The initial uptake of Mo(CO)6 after the inhibitor acetylacetone (enol) (100 Pa; a full layer wherever it stays) on bare W(110) vs. amorphous Si$_{3}$N$_{4}$, NH$_{2}$ and NH densities 4.3 and 4.3 nm⁻² (precursor pressure of 10 Pa) was studied in transition-state theory on rev-vdW-DF2//r²SCAN+rVV10 (no better than guessing on published processes) (remark: this method missed its lab check on sticking probabilities; first steps on ideal surfaces, not a film's selectivity; one patch of a glass that a learned potential made; the slab has a lower form; this approach missed its lab check on selectivity; uptake on W(110) is rough), where its log10(R_W(110)/R_Si$_{3}$N$_{4}$) for uptake at 150 °C equals -14.4, its log10(R_W(110)/R_Si$_{3}$N$_{4}$) for uptake at 250 °C equals -12.1 and its log10(R_W(110)/R_Si$_{3}$N$_{4}$) for uptake at 350 °C equals -10.5.